Mn1 Rh1 Sn1 Ti1 (#216)
functional: PBEsol+DMFT
largest paramagnetic-state d-shell local moment at long times: 0.393 Bohr magnetons
maximum short-time (τ = 0) d-shell moment: 1.931 Bohr magnetons

Mo1 Nb1 S1 Se3 (#25), tellurium substituting for sulfur, on 1 of 4 sublattice sites
functional: GFN1-xTB (tight binding)
density of states within about 0.4 eV of the Fermi energy: 0.614 states/eV per atom

Au4 In1 Zn3 (#123), neutral zinc vacancy (site 1 of 3), 32-atom supercell, referenced to the pure elements
functional: PBEsol
defect formation energy: 0.49 eV

(001) Cu4 Mn1 Se4 surface (#121), 16.7-Å-thick slab
functional: PBEsol
magnetization M: 0.33 μB per atom

Au2 Ca1 Pd3 (#191), platinum substituting for palladium, Pt doping level: 11.1%
functional: HSE06
density of states within about 0.4 eV of the Fermi energy: 0.338 states/eV per atom

PtAu3 (P4/mmm), (110) surface, 8.1 Å film
functional: r²SCAN+rVV10
work function: 5.36 eV

Y5Ru4Ni (P4/mmm)
functional: LDA
remark: doubtful: it includes the strain energy of another functional's geometry
E_f: -0.29 eV/atom

Co1 Rh1 (#156), nickel substituting for cobalt (site 6 of 7), Ni doping level: 14.3%
functional: PBEsol
density of states within about 0.4 eV of the Fermi energy: 1.282 states/eV per atom
spin polarisation in the vicinity of the Fermi level: -15.12 %
total magnetization of the cell: 12.69 Bohr magnetons
max. atomic spin moment ms: 1.887 Bohr magnetons